First-principles data

Ba2H6Ru (Fm-3m) was studied in LDA, where its volume equals 13.6 Å³ per atom.
Within SevenNet-l3i5 (machine-learned potential), Al3InN3P (Pm) is found to have a volume of 13.8 Å³ per atom.
AgI5Zn2 (P1) was studied in PBEsol+D3, where its calculated band gap equals 2.45 eV.
Within HSE06, Ag3Ga2InPd3Pt3 (Cmm2) is found to have a density of states within about 0.4 eV of the Fermi level of 0.237 states/eV per atom and an energy of mixing from PtPdAgGa and PtPdAgIn in the P4mm structure of 21.45 meV/atom.